DFT results

DFT-r2SCAN predicts that the (20-1) surface of TiTaMo [C2/m] has an adsorption energy of H by r2SCAN of -1.05 eV, an adsorption energy of N by r2SCAN of -3.19 eV and an adsorption energy of H less that of N by r2SCAN of 2.142 eV. DFT-r2SCAN predicts that the (101) orthorhombic LaPtGa surface [Pnma] has an adsorption energy of H by r2SCAN of -0.53 eV, an adsorption energy of S by r2SCAN of -2.629 eV and an adsorption energy of H less that of S by r2SCAN of 2.09 eV. DFT-r2SCAN gives the (101) orthorhombic KPd$_2$Sb surface [Pnma] (slab: large) an adsorption energy of H by r2SCAN of -0.76 eV, an adsorption energy of CO by r2SCAN of -2.08 eV and an adsorption energy of H less that of CO by r2SCAN of 1.32 eV. DFT-r2SCAN predicts that the (101) tetragonal Hf$_4$Se surface [I$\bar{4}$2d] has an adsorption energy of H by r2SCAN of -1.27 eV. DFT-r2SCAN predicts that the (11$\bar{2}$0) Chevrel phase CaMo$_6$S$_8$ surface has an adsorption energy of H by r2SCAN of 0.10 eV, an adsorption energy of CH3 by r2SCAN of 1.07 eV and an adsorption energy of H less that of CH3 by r2SCAN of -0.97 eV. DFT-r2SCAN predicts that the (100) facet of ziesite (Cu$_2$V$_2$O$_7$) has an adsorption energy of H by r2SCAN of -1.29 eV. DFT-r2SCAN gives the (101) L10 FeNi surface an adsorption energy of H by r2SCAN of -0.63 eV, an adsorption energy of CO by r2SCAN of -1.582 eV and an adsorption energy of H less that of CO by r2SCAN of 0.95 eV. DFT-r2SCAN gives the (13$\bar{1}$) triclinic Zr$_{15}$N$_{16}$ surface [P$\bar{1}$] (slab: large) an adsorption energy of H by r2SCAN of -0.275 eV. DFT-r2SCAN predicts that the (211) cubic Ba$_4$Pd$_3$ surface [I$\bar{4}$3d] has an adsorption energy of H by r2SCAN of -0.48 eV. DFT-r2SCAN predicts that the (201) tetragonal Fe$_2$CoB$_2$ surface [P4/mbm] (slab: large) has an adsorption energy of H by r2SCAN of -0.51 eV, an adsorption energy of S by r2SCAN of -1.81 eV and an adsorption energy of H less that of S by r2SCAN of 1.30 eV. DFT-r2SCAN predicts that the (01-11) surface of α-Ta2C [P-3m1] has an adsorption energy of H by r2SCAN of -1.467 eV. DFT-r2SCAN gives the (11$\bar{2}$0) trigonal NiCu$_3$Al$_6$ surface [P3m1] (slab: large) an adsorption energy of H by r2SCAN of -0.317 eV. DFT-r2SCAN predicts that the (0001) surface of ZrB [R-3m] has an adsorption energy of H by r2SCAN of -1.29 eV. DFT-r2SCAN gives the (101) CuAl2-type FeSn$_2$ surface an adsorption energy of H by r2SCAN of 0.09 eV, an adsorption energy of O by r2SCAN of 0.35 eV and an adsorption energy of H less that of O by r2SCAN of -0.26 eV. DFT-r2SCAN predicts that the (110) cubic ordered W$_{0.125}$Mo$_{0.875}$ surface [Im$\bar{3}$m] (slab: large) has an adsorption energy of H by r2SCAN of -0.81 eV, an adsorption energy of OH by r2SCAN of -1.437 eV and an adsorption energy of H less that of OH by r2SCAN of 0.63 eV. DFT-r2SCAN predicts that the (100) surface of AlTi3N4 [Pm-3m] has an adsorption energy of H by r2SCAN of -0.79 eV, an adsorption energy of OH by r2SCAN of -1.911 eV and an adsorption energy of H less that of OH by r2SCAN of 1.12 eV. DFT-r2SCAN gives monoclinic AgAu$_5$ [C2/m] (slab: large) an adsorption energy of H by r2SCAN of 0.01 eV, an adsorption energy of OOH by r2SCAN of 4.194 eV and an adsorption energy of H less that of OOH by r2SCAN of -4.18 eV. DFT-r2SCAN predicts that the (10$\bar{1}$3) trigonal Hf$_2$Zr$_3$N$_4$ surface [P$\bar{3}$m1] has an adsorption energy of H by r2SCAN of -1.53 eV. DFT-r2SCAN gives the (001) surface of Fe7Ge [I4/mmm] (slab: large) an adsorption energy of H by r2SCAN of -0.80 eV, an adsorption energy of N by r2SCAN of -1.77 eV and an adsorption energy of H less that of N by r2SCAN of 0.968 eV. DFT-r2SCAN gives the (114) tetragonal Mn$_2$Fe$_5$Al surface [I4/mmm] (slab: large) an adsorption energy of H by r2SCAN of -0.658 eV. DFT-r2SCAN predicts that the (11-20) surface of CuSiAsTe [R3m] has an adsorption energy of H by r2SCAN of -0.75 eV. DFT-r2SCAN gives the (010) orthorhombic FeCo$_6$Al$_5$ surface [Cmmm] an adsorption energy of H by r2SCAN of -0.557 eV, an adsorption energy of CO by r2SCAN of -1.96 eV and an adsorption energy of H less that of CO by r2SCAN of 1.41 eV. DFT-r2SCAN gives the (130) orthorhombic DyNiSn$_4$ surface [Cmmm] an adsorption energy of H by r2SCAN of -0.21 eV, an adsorption energy of O by r2SCAN of -1.52 eV and an adsorption energy of H less that of O by r2SCAN of 1.32 eV. DFT-r2SCAN gives the (100) antiperovskite Co$_3$GaN surface an adsorption energy of H by r2SCAN of -0.34 eV, an adsorption energy of S by r2SCAN of -1.931 eV and an adsorption energy of H less that of S by r2SCAN of 1.60 eV.